Within ωB97X-D3(BJ), gaseous TiF2(NMe2)⁻ (triplet, anion of: (dimethylamido)difluorotitanium) (remark: a ground state's spin is unsure) is found to have a charge on the Ti atom from Hirshfeld population analysis (HPA) of 0.22 e, a per-atom F Hirshfeld charge of -0.39 e, a Hirshfeld group charge q(NMe₂) of -0.44 e, a Hirshfeld spin population on the Ti atom of 1.85, a Hirshfeld spin population on each F atom of 0.02 and an integrated spin density on the dimethylamido moiety (Hirshfeld partitioning) of 0.12.

the reaction Si(CH3)3(N(C(CH3)(NCH3))(CH3))* → Me-amd* + Si(CH3)3* on Ru(0001) (Me-amd: N,N'-dimethylacetamidinate) was studied in RPBE//rev-vdW-DF2 (remark: not checked against measurements), where its reaction energy with each species adsorbed separately equals -1.10 eV.

initially bare amorphous InGaZnO4, after adsorbing 1.7 HF per nm² (1.16 nm² cell) was studied in r2SCAN+rVV10 (remark: a rebuilt layer, which a real surface needn't reach; from a provisional projection; one patch of a glass that a learned potential made), where its initial mean ICOHP of intact Zn–O backbonds, surface Zn later bonded to 1 added F equals -2.29 eV and its mean ICOHP of the intact Zn–O back bonds after modification, for surface Zn bonded to 1 added F equals -2.10 eV.

A Na interstitial (Na_i) in tetragonal zirconium silicate (I41/amd, tetragonal) was studied in DD-RSH-CAM (remark: a lower state may be missing; the carriers may be the host's own; this method missed its lab check), where its (+/0) defect level above the top of the valence band equals 6.54 eV and its (+/0) defect level below the bottom of the conduction band equals 1.44 eV.

Within transition-state theory on r2SCAN+rVV10, the reaction [C7H5O2]* + HfCl4 → Cl* + [C7H5O2]HfCl3 at a full inhibitor layer of benzoic acid (bound by PhCOOH + NH2* → C7H5O2* + NH3; 4.3 per nm²), less one molecule per cell, on amorphous Si3N4 with 4.3 NH2 and 4.3 NH per nm² (1.16 nm² cell, gas at 10 Pa) (remark: not checked against measurements; its edge-sharing tetrahedra may be unusually reactive; one patch of a glass that a learned potential made; the slab has a lower form; with estimated vibrations) is found to have a log10 of the net rate per site in s⁻¹ at 150 °C, ignoring competing reactions of -17.5, a log10 of the net rate per site in s⁻¹ at 250 °C, ignoring competing reactions of -14.5 and a log10 of the net rate per site in s⁻¹ at 350 °C, ignoring competing reactions of -12.5.

Within r2SCAN+rVV10//rev-vdW-DF2, HF adsorbed on the Al-terminated RuAl(100) surface (remark: the same calculation in rev-vdW-DF2 missed its lab check on binding energies; some starts fell apart, so it may be short-lived) is found to have a harmonic Gibbs free energy of adsorption at 10 Pa and 200 °C of 0.60 eV, a harmonic Gibbs free energy of adsorption at 10 Pa and 300 °C of 0.80 eV and a harmonic Gibbs free energy of adsorption at 10 Pa and 400 °C of 0.99 eV.

Within DFT (PBEsol), tetragonal (P42/nmc) Hf0.25Zr0.75O2:Ba with Ba at a cation-site fraction of 6.25% and compensating V_O at an O-site fraction of 3.12% (relaxed lattice parameters and positions (zero stress), one Zr23Hf7Ba2O62 SQS, no configurational averaging) (remark: not checked against measurements; the tetragonal cell is distorted, and is tetragonal only on average) is found to have an average high-frequency dielectric constant ε_∞ of 5.38.

CH3CHCHC(CH3)O/CoSi(100) with mixed Co/Si termination was studied in optB88-vdW//rev-vdW-DF2 (remark: the same calculation in rev-vdW-DF2 missed its lab check), where its E_ad (negative = bound) equals -2.19 eV and its E_f [CH4(g)/H2O(g)/H2(g) reference] equals 3.12 eV.

Within PBE0-D3(BJ)//ωB97X-D3(BJ), the gas-phase dissociative ionization e⁻ + Ta(O)H(OiPr)2 → TaH(OiPr)2 + O⁺ + 2 e⁻ (remark: not checked against measurements; a ground state's spin is unsure) is found to have an E_th (thermochemical, 0 K) of 22.06 eV.

Within ωB97M-V//ωB97X-D3(BJ), the gas-phase reaction e + ZrCl(OH) → Zr(OH) + Cl⁺ + 2e (remark: not checked against measurements; a ground state's spin is unsure) is found to have an E_th (thermochemical, 0 K) of 18.11 eV.

Hf(NMe2)4 adsorbed on hydroxylated monoclinic ZrO2(-111), with 4.5 bridging OH per nm² (coverage 0.75 per nm², intact) was studied in rev-vdW-DF2//r2SCAN+rVV10 (remark: not checked against measurements; a bond of the surface opens), where its energy of adsorption, negative when adsorption is favorable equals -2.35 eV.

the gas-phase reaction SnH3(NMe2) → SnH2(NMe2) + H was studied in a collision-limit estimate on PBE0-D3(BJ) (remark: not checked against measurements), where its upper limit of log10 k∞ (k∞ in s⁻¹) at 200 °C equals -14.2, its upper limit of log10 k∞ (k∞ in s⁻¹) at 300 °C equals -8.8 and its upper limit of log10 k∞ (k∞ in s⁻¹) at 400 °C equals -5.0.

Within r2SCAN-D4//ωB97X-D3(BJ), gaseous AlCl(NH2)2 (name: diamidochloroaluminium) (remark: not checked against measurements) is found to have an AIE of 9.09 eV.

Within rev-vdW-DF2//r2SCAN+rVV10, the reaction Ru(C6H6)(chd) → Ru(C6H6)* + chd (Ru(C6H6)(chd) = (benzene)(1,3-cyclohexadiene)ruthenium) on Si(100)-(2×1), with one H on each dimer atom (1.18 nm² cell) (remark: not checked against measurements) is found to have an E(separated products) − E(separated reactants) of 0.26 eV.

The ligand transfer F* + BCl3 → Cl* + BFCl2, which hands Cl to a top Hf atom (originally bonded to 6 F) on HfF4 (100) surface (in-plane supercell area: 1.52 nm2) was studied in HSE06-D3(BJ)//r2SCAN+rVV10 (remark: not checked against measurements), where its E_ads before reaction (negative = bound) equals -0.50 eV, its energy of reaction between the separated reactants and the separated products equals -0.39 eV, its ΔE_rxn (separated reactants → adsorbed products, before desorption) equals -0.55 eV and its desorption energy of the gaseous reaction product equals 0.16 eV.

CN adsorbed on Al-terminated Al3Ti(110) was studied in RPBE//rev-vdW-DF2 (remark: the same calculation in rev-vdW-DF2 missed its lab check), where its E_f [CH4(g)/NH3(g)/H2(g) reference] equals 2.72 eV.

Within PBEsol on rescaled r2SCAN geometries, a self-supporting film (orientation (111), thickness 0.31 nm) of cubic cobalt disilicide (Fm-3m, cubic) (3 atomic planes, both surfaces ending in Si 0.77 Å above the adjacent Co plane as cut) (remark: this method missed its lab check on elements' work functions) is found to have an electron work function of 4.91 eV.

the aqueous equilibrium C3H3O4⁻ ⇌ C3H2O4²⁻ + H⁺ (ligand, in any protonation state: malonate) was studied in ωB97M-V/SMD//B3LYP-D4 with no outer waters and a literature proton hydration energy (remark: this method missed its lab check; the method's mean absolute error on like measurements is 3.0 log units), where its acid dissociation exponent at 25 °C equals 10.9 and its standard-state reaction Gibbs free energy (25 °C) equals 62.4 kJ mol⁻¹.

A Zn atom (bonded to 4 O; to 5 O without the defect; 3.20 Å from the defect) at interstitial H (charge -1; as H on metal; nearest metals Ga at 1.6 Å, Ga at 1.9 Å, Ga at 2.6 Å, Zn at 2.7 Å and Zn at 3.2 Å) in amorphous Ga-Zn oxide (Ga:Zn = 2:1) was studied in r2SCAN meta-GGA (remark: such values missed their lab check; a learned potential made the glass; usually not the lowest form at this charge), where its ⁶⁷Zn quadrupole coupling C_Q (eQV_zz/h) equals -20.2 MHz and its EFG asymmetry parameter η equals 0.36.

Within r2SCAN meta-GGA, migration of the Ni_Zn–v_Zn pair in B4 zinc oxide (path: the lowest for long-range travel within one plane, charge -2) (remark: a rival form or path lies close; the supercell may bias an open shell's anisotropy; not checked against measurements) is found to have a migration barrier at a hydrostatic volumetric strain of -1.5% of 0.882 eV, a migration barrier at a hydrostatic volumetric strain of +1.5% of 1.043 eV, a migration energy at -2% biaxial strain in the (001) plane of 0.826 eV, a migration energy at +2% biaxial strain in the (001) plane of 1.111 eV, an E_m under [100] uniaxial stress at -1% strain (most favourable orientation) of 0.885 eV and an E_m under [100] uniaxial stress at +1% strain (most favourable orientation) of 0.949 eV.

Within HSE06 hybrid DFT, the F-P pair (F_O–P_Si) in quartz (silica) (P3221, trigonal) (ground-state configuration in each charge state) (remark: not checked against measurements) is found to have a ΔE^f (q = 0, hydrostatic, ΔV/V_0 = -1.5%) of 54 meV, a ΔE^f (q = 0, hydrostatic, ΔV/V_0 = +1.5%) of -46 meV, a ΔE_form (-2% biaxial strain, (001) plane, q = 0) of 164 meV, a ΔE_form (+2% biaxial strain, (001) plane, q = 0) of -119 meV, a strain-induced shift in formation energy for the lowest-energy defect orientation, uniaxial stress along [100], -1% strain, q = 0 of 21 meV and a strain-induced shift in formation energy for the lowest-energy defect orientation, uniaxial stress along [100], +1% strain, q = 0 of -51 meV.

Within r2SCAN ΔSCF on r2SCAN+rVV10 geometries, an O atom (in C9H21O3Ti; bonded to C and Ti) of the adsorbed product of the step O-H* + Ti(OiPr)4 → O-Ti(OiPr)3* + iPrOH on hydroxylated m-HfO2(-111) with terminal and bridging OH coverages of 2.3 and 2.3 nm⁻² (coverage 0.76 × 10¹⁴ cm⁻²) (remark: its lab check passed, but had no case like this; the product may have lower forms) is found to have an O 1s BE (vs. E_vac of the adsorbate-free surface, one-point calibration to experiment) of 536.29 eV, an O 1s chemical shift referenced to the substrate's own O 1s line of 1.09 eV, an O 1s BE shift from the substrate line (initial-state part only) of 0.66 eV and a final-state (screening) contribution to the O 1s binding energy shift from the substrate line of 0.43 eV.

Within r2SCAN meta-GGA, a Cr interstitial (Cr_i) in wurtzite gallium nitride (lowest-energy structure on the migration pathway) (remark: not checked against measurements) is found to have a V_rel (q = +3, E_F = VBM) of 12.9 Å³ and a charge-state +3 relaxation volume, Fermi level pinned to the conduction band edge of 30.0 Å³.

One Ar atom in a-Si:H with C_H = 10 at.% (simulation cell: H12Si108) (static geometry at the minimum-energy site of one simulation cell, centre 2.57 Å from the closest atom of the guest-free glass, closest contact Ar···H = 2.65 Å) was studied in r2SCAN+rVV10 (remark: a learned potential made the glass), where its largest harmonic wavenumber of the guest species with the host immobilized equals 100 cm⁻¹, its 2nd highest guest harmonic frequency in the frozen-host approximation equals 70 cm⁻¹ and its harmonic wavenumber ν̃ of the 3rd highest guest mode in a rigid glass matrix equals 50 cm⁻¹.